DFT results

Sr3O2(PO4) [Cmc21]
functional: r2SCAN
elastic modulus c11: 113 GPa
elastic modulus c12: 33.1 GPa
elastic modulus c13: 52.1 GPa
elastic modulus c22: 74.9 GPa
elastic modulus c23: 49.5 GPa
elastic modulus c33: 106 GPa

rhombohedral perovskite praseodymium aluminate
functional: r2SCAN
elastic modulus c11: 373 GPa
elastic modulus c12: 138 GPa
elastic modulus c13: 99.2 GPa
elastic modulus c33: 432 GPa
elastic modulus c44: 129 GPa
elastic modulus c14: 38.3 GPa

Y₄C₂P [Cmcm]
functional: r2SCAN
elastic modulus c11: 215 GPa
elastic modulus c12: 54.6 GPa
elastic modulus c13: 51.7 GPa
elastic modulus c22: 172 GPa
elastic modulus c23: 67.9 GPa
elastic modulus c33: 165 GPa

InRh₄Mg₅ [P4/mmm]
functional: r2SCAN
elastic modulus c11: 166 GPa
elastic modulus c12: 73.1 GPa
elastic modulus c13: 68.3 GPa
elastic modulus c33: 109 GPa
elastic modulus c44: 63.4 GPa
elastic modulus c66: 71.7 GPa

Sn₃InMg₂ [Cmmm]
functional: r2SCAN
elastic modulus c11: 70.5 GPa
elastic modulus c12: 45.0 GPa
elastic modulus c13: 42.2 GPa
elastic modulus c22: 57.8 GPa
elastic modulus c23: 34.8 GPa
elastic modulus c33: 74.1 GPa

ZnPtSr₂N [P2₁/m]
functional: r2SCAN
elastic modulus c46: 4.0 GPa

Cu₃RhSc₄ [Pmmm]
functional: r2SCAN
elastic modulus c11: 146 GPa
elastic modulus c12: 85.2 GPa
elastic modulus c13: 87.0 GPa
elastic modulus c22: 165 GPa
elastic modulus c23: 68.3 GPa
elastic modulus c33: 167 GPa

CoCu₃Se₄ [P4̄3m]
functional: r2SCAN
elastic modulus c11: 61.8 GPa
elastic modulus c12: 25.1 GPa
elastic modulus c44: 20.0 GPa

Sn₇Mn₈La₂₁C₁₂ [Fm3̄m]
functional: r2SCAN
elastic modulus c11: 110 GPa
elastic modulus c12: 38.5 GPa
elastic modulus c44: 43.4 GPa

U₂K₅O₄F₉ [C2/c]
functional: r2SCAN
elastic modulus c44: 17.9 GPa
elastic modulus c55: 17.3 GPa
elastic modulus c66: 17.1 GPa
elastic modulus c15: 4.6 GPa
elastic modulus c25: 1.0 GPa
elastic modulus c35: -1.1 GPa

AlZnSr [C2/m]
functional: r2SCAN
elastic modulus c11: 72.7 GPa
elastic modulus c12: 25.9 GPa
elastic modulus c13: 17.5 GPa
elastic modulus c22: 95.7 GPa
elastic modulus c23: 27.4 GPa
elastic modulus c33: 68.5 GPa

Ir₂Ca₂B [Immm]
functional: r2SCAN
elastic modulus c11: 166 GPa
elastic modulus c12: 53.7 GPa
elastic modulus c13: 47.0 GPa
elastic modulus c22: 133 GPa
elastic modulus c23: 50.3 GPa
elastic modulus c33: 177 GPa

GaNiMn₆N₂ [Fm3̄m]
functional: r2SCAN
elastic modulus c11: 291 GPa
elastic modulus c12: 75.2 GPa
elastic modulus c44: 85.2 GPa

KB3H8 [P21/m]
functional: r2SCAN
elastic modulus c11: 18.4 GPa
elastic modulus c12: 6.4 GPa
elastic modulus c13: 10.9 GPa
elastic modulus c22: 31.2 GPa
elastic modulus c23: 5.6 GPa
elastic modulus c33: 18.8 GPa

Ni₃CoP₂ [Ibam]
functional: r2SCAN
elastic modulus c11: 280 GPa
elastic modulus c12: 153 GPa
elastic modulus c13: 148 GPa
elastic modulus c22: 394 GPa
elastic modulus c23: 150 GPa
elastic modulus c33: 280 GPa

Ca6TeSe5 [C2/m]
functional: r2SCAN+rVV10
elastic modulus c11: 95.5 GPa
elastic modulus c12: 25.5 GPa
elastic modulus c13: 32.7 GPa
elastic modulus c22: 95.3 GPa
elastic modulus c23: 32.5 GPa
elastic modulus c33: 88.6 GPa

Gd2Ti4O11 [C2/c]
functional: r2SCAN
elastic modulus c11: 173 GPa
elastic modulus c12: 116 GPa
elastic modulus c13: 111 GPa
elastic modulus c22: 316 GPa
elastic modulus c23: 120 GPa
elastic modulus c33: 254 GPa

calcium thiocyanate (Ca(SCN)₂) [C2/c]
functional: r2SCAN
elastic modulus c44: 25.5 GPa
elastic modulus c55: 18.4 GPa
elastic modulus c66: 31.0 GPa
elastic modulus c15: -7.4 GPa
elastic modulus c25: -10.5 GPa
elastic modulus c35: -5.0 GPa

Mn₅Zr₂B₄ [Fmmm]
functional: r2SCAN
elastic modulus c11: 349 GPa
elastic modulus c12: 108 GPa
elastic modulus c13: 29.2 GPa
elastic modulus c22: 271 GPa
elastic modulus c23: 159 GPa
elastic modulus c33: 270 GPa

Ag3InTiS4 [P-43m]
functional: r2SCAN+rVV10
remark: elastically unstable
elastic modulus c11: 62.6 GPa
elastic modulus c12: 28.8 GPa
elastic modulus c44: -1.0 GPa

GaPO4 [C2221]
functional: r2SCAN
elastic modulus c44: 42.7 GPa
elastic modulus c55: 45.1 GPa
elastic modulus c66: 23.2 GPa

BiCaO₃ [P2₁/c]
functional: r2SCAN
elastic modulus c11: 195 GPa
elastic modulus c12: 97.8 GPa
elastic modulus c13: 73.5 GPa
elastic modulus c22: 237 GPa
elastic modulus c23: 77.0 GPa
elastic modulus c33: 194 GPa

AuLa [Cmcm]
functional: r2SCAN
elastic modulus c44: 28.9 GPa
elastic modulus c55: 27.8 GPa
elastic modulus c66: 6.0 GPa

Zr2Mn3Si4 [P21/c]
functional: r2SCAN
elastic modulus c44: 89.0 GPa
elastic modulus c55: 91.9 GPa
elastic modulus c66: 120 GPa
elastic modulus c15: -20.5 GPa
elastic modulus c25: -6.2 GPa
elastic modulus c35: 10.4 GPa